Computed values

AsSe4SF in No. 1 by rVV10 (remark: doubtful: the cell and its end members may not have kept one structure) -> energy of mixing ΔE_mix (reference states: AsS5F and AsSe5F, both in space group P1) 12.36 meV per atom